Calculated properties

Task: estimate the transition-state theory on ωB97M-V//r2SCAN+rVV10 result for the reaction O-[C2H6ClSi]* + HfCl4 → O-HfCl3* + [C2H6ClSi]Cl at a full inhibitor layer of dichlorodimethylsilane (bound by SiMe2Cl2 + H* → SiC2H6Cl* + HCl; 3.3 per nm²), less one molecule per cell, on amorphous HfO2 with 6.7 OH per nm² (1.19 nm² cell, gas at 10 Pa) (remark: not checked against measurements; an unconfirmed saddle; one patch of a glass that a learned potential made; other bonds change too; with estimated vibrations).
Answer: log10 of the net rate per site in s⁻¹, ignoring competing reactions (150 °C) -10.8, log10 of the net rate per site in s⁻¹, ignoring competing reactions (250 °C) -6.9 and log10 of the net rate per site in s⁻¹, ignoring competing reactions (350 °C) -5.8

Q: What does transition-state theory on rev-vdW-DF2//r2SCAN+rVV10 give for the reaction C2H3O2* + HCl → AcOH + Cl* at a full inhibitor layer of acetic acid (bound by AcOH + OH* → C2H3O2* + H2O; 0.7 per nm²) on methylated amorphous SiO2 (a model of SiOCH), with 2.8 Si-CH3 and 1.4 OH per nm² (1.45 nm² cell, gas at 10 Pa) (remark: r2SCAN+rVV10 missed its lab check on layers' densities and losses; a higher saddle may lie on the way; one patch of a glass that a learned potential made; the saddle covers only part of the step; the slab may have a lower form)?
A: The log10 of the net rate per site in s⁻¹, ignoring competing reactions (150 °C) is -4.7, the log10 of the net rate per site in s⁻¹, ignoring competing reactions (250 °C) is -3.8, the log10 of the net rate per site in s⁻¹, ignoring competing reactions (350 °C) is -3.1 and the log10 of the net rate per site in s⁻¹, ignoring competing reactions (450 °C) is -2.6.